orthorhombic Al2In2P3As in Fmm2, neutral Al-on-In antisite, 32 atoms/cell by DFT-HSE06 -> calculated max. energy gap near EF 2.048 eV, calculated energy separation between the highest filled and lowest empty states 2.048 eV